First-principles data

compound; case; method; remark; result
Y/Ta co-substituted Pca2₁ Hf0.5Zr0.5O2 (Y on 6.25% of cation sites, Ta on 6.25% of cation sites); (001) thin film, in-plane biaxial strain 0%, one Hf14Zr14Y2Ta2O64 quasirandom supercell, homogeneous ferroelectric switching with the path passing through the tetragonal polymorph; r2SCAN+rVV10; not checked against measurements; "polarization reversal barrier 55.6 meV per formula unit; energy offset of the reversed-polarization state from the starting state, without dopant migration -4.3 meV per formula unit; switched charge density along c divided by two (Ps) 52.9 μC/cm2"
La/Nb co-substituted Pca2₁ ZrO2 (La on 6.25% of cation sites, Nb on 6.25% of cation sites); film orientation (001), biaxial strain 0%, one Zr28La2Nb2O64 SQS, switching path: uniform, polar ↔ spacer layer swap; r2SCAN+rVV10; not checked against measurements; "polarization reversal barrier 23.4 meV per formula unit; energy offset of the reversed-polarization state from the starting state, without dopant migration -3.3 meV per formula unit; switched charge density along c divided by two (Ps) 51.2 μC/cm2"
cadmium-doped wurtzite ZnO (8.33% of cation sites); (0001) film, εxx = εyy = +1%, single SQS cell (Zn44Cd4O48), lowest unconstrained switching pathway found, 48 f.u. switched; r2SCAN+rVV10; not checked against measurements; polarization reversal barrier 60.0 meV per formula unit
polar Pca2₁ phase of HfO2 with 6.25 cat.% Nd and compensating vacancies on 1.56% of O sites; film orientation (001), biaxial strain 0%, one Hf30Nd2O63 SQS, switching path: uniform, polar ↔ spacer layer swap; r²SCAN; not checked against measurements; "polarization reversal barrier 43.5 meV per formula unit; energy offset of the reversed-polarization state from the starting state, without dopant migration 23.8 meV per formula unit; switched charge density along c divided by two (Ps) 45.9 μC/cm2"